Calculated properties

formula	space group	system	theory	remark	result
Na₂Zn₂O₃(111) surface	P4₃2₁2	-	r2SCAN	-	surface energy σ 0.85 J/m²
Fe2P-type Pd₂Ge	-	Al interstitial	r2SCAN	with the framework broken	Eb of one added Al atom 0.37 eV
Ga₄SiO₈	C2/m	Cl interstitial	the study of a defect (r2SCAN, against HSE06's band edges)	-	formation energy of the defect with the Fermi level at mid-gap, under growth conditions that favour it 3.66 eV; interstitial E_f at EF = Eg/2 (elemental chemical potential) 2.46 eV
C14 CeOs₂	-	-	r2SCAN	-	ΔEf -0.24 eV atom⁻¹